Computed values

Si0.5Ge0.5(100)-(2×1):H surface (initially one H per dimer atom) with HF added at a coverage of 3.3 nm⁻², recoil ejection of GeH2 from the surface, T = 0 K, supercell area 1.22 nm², outward normal recoil of the whole GeH2 species, with its Ge atom 3.16 Å deeper than the topmost atom and 2 Ge–Si bonds to the surface | r2SCAN (remark: Bader's method divides the host's own bonds unreliably) | atoms-in-molecules (AIM) charge on the kicked Ge before the impulse: 0.33 e | mean Bader charge on the bonded Si neighbors before the kick: 0.55 e